## HgZnTe2 (R3m), (11-20) surface plane, t_film = 6.8 Å
revPBE results
electron affinity χ: 3.8 eV

## CuPt-type InAlP2, (11-20) surface plane, t_film = 10.0 Å
GGA-PBE results
electron affinity χ: 4.4 eV

## NaBiSSe (Pmn21), (100) surface plane, t_film = 4.2 Å
GGA-PBEsol results
electron affinity χ: 3.1 eV

## GaAlAs2 (P3m1), (11-20) surface plane, t_film = 8.1 Å
HSE06@PBE results
electron affinity χ: 3.5 eV

## gallium(II) sulfide (R-3m), 2D form, 2L
LDA results
electron affinity χ: 4.1 eV

## GaAlSb2 (P-4m2), (100) surface, 15.2 Å film
GGA-PBEsol results
electron affinity χ: 4.2 eV

## GST (Cm), (010) surface plane, t_film = 6.0 Å
vdW-DF-cx results
electron affinity χ: 3.9 eV

## Cd2ZnS2Se (I-4m2), (100) surface plane, t_film = 4.1 Å
r²SCAN results
electron affinity χ: 3.5 eV

## HgGeNAs (P3m1), (11-20) surface plane, t_film = 5.8 Å
GGA-PBE results
electron affinity χ: 4.7 eV

## anatase-type zirconia, (110) surface plane, t_film = 5.7 Å
GGA-PBE results
electron affinity χ: 2.8 eV
observed: ZrO2 (phase not stated): electron affinity = 2.07 eV

## aluminum monosulfide, Cd incorporated on the Al sublattice in a sheet, substitution level 1/18
HSE results
remark: doubtful
electron affinity χ: 5.3 eV

## zinc-blende titanium carbide, (110) surface plane, t_film = 8.3 Å
GGA-PBEsol results
electron affinity χ: 3.4 eV

## SnF2 (Fm-3m), (111) surface, 16.7 Å film
HSE06@PBE results
electron affinity χ: 2.2 eV

## Al4PAs2Sb (P3m1), (11-20) surface plane, t_film = 8.2 Å
r²SCAN results
electron affinity χ: 3.8 eV

## Sn2GeS5Se, sheet
revPBE results
remark: doubtful
electron affinity χ: 5.2 eV

## Sb3GaSe3STe2, 2D form
GGA-PBEsol results
remark: doubtful
electron affinity χ: 4.7 eV

## sylvite (potassium chloride), (001) surface plane, t_film = 15.6 Å
GGA-PBEsol results
electron affinity χ: 1.2 eV
observed: KCl (Fm-3m): electron affinity = 0.4 eV

## Ga2Al3P2As3 (Imm2), (100) surface plane, t_film = 8.0 Å
r2SCAN+D3(BJ) results
electron affinity χ: 4.1 eV

## Ga2TeSe (P3m1), sheet, 4 layers
HSE06@PBE results
remark: doubtful
electron affinity χ: 4.7 eV

## PtSSe (P21/m), 2D form, 3L
PBE+D3(BJ) results
electron affinity χ: 4.7 eV

## TaNbSe2S2I4, 2D form
PBE0@PBE results
electron affinity χ: 2.9 eV

## PbSnSeTe (R3m), (11-20) surface plane, t_film = 8.7 Å
HSE06@PBE results
electron affinity χ: 3.6 eV

## BaSrO2 (P4/mmm), (110) surface plane, t_film = 10.9 Å
optB88-vdW results
electron affinity χ: 1.5 eV

## PbCdTe2 (R-3m), (11-20) surface plane, t_film = 4.4 Å
optB86b-vdW results
electron affinity χ: 4.0 eV

## BiCuSeO (P4/nmm), (100) surface, 4.0 Å film
GGA-PBE results
electron affinity χ: 3.5 eV

## TlGaPAs (R3m), (11-20) surface plane, t_film = 4.1 Å
GGA-PBEsol results
electron affinity χ: 4.0 eV

## NbOBrI (C2), sheet, 2 layers
PBE+D2 results
electron affinity χ: 4.7 eV

## NbVO5 (Cm), (010) surface, 7.5 Å film
LDA results
electron affinity χ: 5.4 eV

## wurtzite cadmium sulfide, (11-20) surface plane, t_film = 8.4 Å
GGA-PBE results
electron affinity χ: 4.3 eV
observed: CdS (P63mc): electron affinity = 4.5 eV

## MgO (Fm-3m), (110) surface, 8.9 Å film
LDA results
electron affinity χ: 2.5 eV
observed: MgO (rocksalt, Fm-3m): electron affinity = 0.85 eV (300 K)

## WZ aluminum arsenide, (10-10) surface plane, t_film = 14.0 Å
HSE06@PBE results
electron affinity χ: 3.5 eV
observed: AlAs (F-43m): electron affinity = 3.5 eV (300 K)

## zinc-blende gallium phosphide, (110) surface plane, t_film = 9.7 Å
HSE06@PBE results
electron affinity χ: 4.1 eV
observed: electron affinity = 3.45 eV (single crystal, (110) face, cleaved surface, approximate preliminary value, photoemission)